Calculations on a Zn atom (bonded to 4 O; 2.53 Å from the defect) at interstitial H (charge -1; as a hydroxyl; nearest metals In at 2.4 Å, Zn at 2.5 Å, Zn at 2.5 Å, In at 2.6 Å and Zn at 3.4 Å) in amorphous In-Zn oxide (In:Zn = 1:2) with HSE06 on r2SCAN geometries (remark: such values missed their lab check; a learned potential made the glass; it may ionize in a larger cell; metals trap two of the electrons, and in HSE06 such forms are almost never as stable as charge +1) yield an electric quadrupole interaction constant C_Q(⁶⁷Zn) of 21.2 MHz.